| Crystal | Symmetry | Functional | Remark | Formation energy [eV/atom] |
|---|---|---|---|---|
| Hf2PdAl3 | No. 166 | DFT (PBEsol) | - | -0.64 |
| V2Se5 | No. 15 | DFT (PBEsol) | - | -0.46 |
| Cu3Au-type MnPd3 | - | DFT (PBEsol) | - | -0.18 |
| Mg2SeTe | I-42d | PET-OMAD-S (machine-learned potential) | - | -1.01 |
| NbIrZn | No. 63 | DFT-LDA | - | -0.40 |
| TaZrC2 | No. 59 | DFT-LDA | - | -0.86 |
| ZrAgGa | No. 12 | SevenNet-0 (machine-learned potential) | - | -0.35 |
| Bi4SOSe2Cl4 | No. 8 | rVV10 | - | -0.86 |
| AlB3P2Sb2 | No. 35 | DFT-LDA | doubtful: it includes the strain energy of another functional's geometry | 0.19 |
| Tl2PbI4 | No. 12 | r²SCAN+rVV10 | doubtful: it includes the strain energy of another functional's geometry | -0.93 |
| Cs2HfBrI5 | No. 107 | r2SCAN meta-GGA | - | -1.69 |
| TaNb2W3C3 | No. 156 | r2SCAN meta-GGA | - | -0.36 |
| CaPbSn2Te4 | No. 10 | PET-OMAD-S (machine-learned potential) | - | -0.63 |
| HfTaZrSi6 | No. 3 | r2SCAN meta-GGA | - | -0.48 |
| Lu2Sn2O7 (lutetium stannate) | No. 227 | optB88-vdW | doubtful: it includes the strain energy of another functional's geometry | -2.83 |
| PbSbNO2 | No. 46 | DFT-LDA | doubtful: it includes the strain energy of another functional's geometry | -0.82 |